amorphous In-Zn oxide (In:Zn = 1:5), O atom (neighbours Zn at 1.91 Å (which has 4 O), Zn at 1.92 Å (4 O), Zn at 1.95 Å (3 O), Zn at 2.01 Å (4 O); 2.63 Å from the defect) at an O vacancy holding one H (charge +1; as H on metal; the missing O was bonded to 4 Zn; nearest metals Zn at 1.9 Å, Zn at 2.0 Å, Zn at 2.0 Å, Zn at 2.6 Å and In at 3.0 Å) by r²SCAN (remark: such values missed their lab check; a learned potential made the glass) → ¹⁷O C_Q 1.22 MHz, EFG asymmetry parameter η 0.47
melt-quenched amorphous InGaZnO4 (quench rate 3 K/ps), O atom (bonded to 1 Ga and 2 Zn; to 1 Ga and 3 Zn without the defect; 2.35 Å from the defect) at an O vacancy holding two H (charge 0; as two H on metals; the missing O was bonded to 2 In and 2 Zn; nearest metals In at 2.0 Å, Zn at 2.0 Å, Zn at 2.2 Å, In at 2.7 Å and Ga at 3.3 Å) by HSE06 on r2SCAN geometries (remark: such values missed their lab check; a learned potential made the glass) → ¹⁷O C_Q 5.41 MHz